First-principles data

Formula	Space group	Case	Theory	Result
BaSi	Pnma, orthorhombic	neutral vacant silicon site (VSi), periodic cell with 32 atoms	DFT-HSE06	density of states within about 0.4 eV of the Fermi energy 0.270 states/eV per atom
HfZrN2	Pmmn	(100) surface, 14.1 Å film	DFT-HSE06	E_vac − E_F 3.85 eV
ullmannite NiSbS	-	-	DFT (LDA)	density of states within about 0.4 eV of the Fermi energy 0.481 states/eV per atom
Cu2GaAlO4	Imm2	Pb substituting for Cu (site 2 of 3), 1 in 8	r2SCAN+rVV10	ΔE_sub 1.36 eV